Computed values

The band of the O-H stretch of OH bonded to Y (one mode per cell) at the reacting site before the step Y-O-H* + HfCl4 → Y-O-HfCl3* + HCl (earlier: YCp3 binds at O-H and loses Cp as CpH, then H2O replaces the grafted group's Cp with OH, releasing CpH (twice)) on (101)-oriented alpha-cristobalite SiO2 with 4.9 Q3 Si-OH surface sites per nm² (1.6 nm² cell) was studied in rev-vdW-DF2 (remark: one OH had gained or lost an atom beforehand, which the equation doesn't show), where its mean bond length ⟨r⟩ of the stretching bonds equals 0.964 angstrom.
Within DFT-PBEsol, the band of the antisymmetric Mo-O stretch of O bonded to Hf and Mo (2 modes per cell) at the reacting site before the step O-MoO2Cl* + H2O → O-MoO2(OH)* + HCl (earlier: MoO2Cl2 binds at O-H and loses Cl as HCl) on hydroxylated monoclinic HfO2(-111), with 2.3 terminal OH and 2.3 bridging OH per nm² (1.3 nm² cell) is found to have a mean bond length ⟨r⟩ of the stretching bonds of 1.777 angstrom.
Within rev-vdW-DF2, the band of the antisymmetric Si-N stretch of NH bonded to two Si (one mode per cell) at the reacting site before the step N-H* + HfCl4 → N-HfCl3* + HCl on (0001) surface of β-Si3N4 bearing 6.0 NH2 and 6.0 NH per square nanometer (1.5 nm² cell) is found to have a mean bond length ⟨r⟩ of the stretching bonds of 1.718 angstrom.
The band of the Al-O stretch of O bonded to Al, C and Ga (mixed with the skeletal bend at O bonded to Al, C and Ga; one mode per cell) at the reacting site after the step O-AlMe(OiPr)* + H2O → O-Al(OH)(OiPr)* + CH4 (earlier: AlMe2(OiPr) monomer binds at O-H and loses Me as CH4) on amorphous InGaZnO4 with 6.9 OH per nm² (1.2 nm² cell) was studied in r2SCAN+rVV10 (remark: one small patch, and a learned potential made the glass; the product may have lower forms), where its mean bond length ⟨r⟩ of the stretching bonds equals 1.837 angstrom, its Cartesian interatomic force constant along the bond equals 9.2 eV/Å² and its contribution of the assigned motion to the band equals 29 %.
Within DFT-PBEsol, the band of the C-H stretch of CH bonded to two C and Ru (4 modes per cell) at the reacting site after the step O-H* + Ru(EtCp)2 → O-Ru(EtCp)* + EtCpH on hydroxyl-covered (0001) face of alpha-Al2O3 with 15.3 bridged OH groups/nm² (1.4 nm² cell) (remark: the product may have lower forms) is found to have a mean bond length ⟨r⟩ of the stretching bonds of 1.093 angstrom.